DFT results

Task: estimate the PET-MAD-S 1.6 (machine-learned potential) result for In4AuPtSc6 (I4/mmm).
Answer: stiffness matrix element C44 44.94 GPa, VRH Poisson's ratio 0.298, aggregate compressional wave velocity V_P 3.901 km/s, shear sound speed (polycrystalline) 2.094 km/s and elastic-constant Debye temperature T_D 251.7 K

Q: What does GFN1-xTB (tight binding) give for ordered Ga0.2Al0.8P0.4As0.6 (I-4m2)?
A: The stiffness matrix element C44 is 42.07 GPa, the VRH Poisson's ratio is 0.298, the Vickers hardness (empirical model) is 4.774 GPa, the aggregate compressional wave velocity V_P is 5.567 km/s, the shear sound speed (polycrystalline) is 2.987 km/s and the elastic-constant Debye temperature T_D is 355.7 K.

Q: What does PET-MAD-S 1.6 (machine-learned potential) give for ZnRh3Y2 (R-3m)?
A: The stiffness matrix element C44 is 41.38 GPa, the VRH Poisson's ratio is 0.320, the aggregate compressional wave velocity V_P is 4.865 km/s, the shear sound speed (polycrystalline) is 2.503 km/s and the elastic-constant Debye temperature T_D is 320.8 K.

Task: estimate the PET-OMAD-S+D3(BJ) (machine-learned potential) result for ordered Hg0.25Zn0.75S0.25Te0.75 (R3m).
Answer: stiffness matrix element C44 16.42 GPa, VRH Poisson's ratio 0.342, aggregate compressional wave velocity V_P 3.546 km/s, shear sound speed (polycrystalline) 1.738 km/s and elastic-constant Debye temperature T_D 195.6 K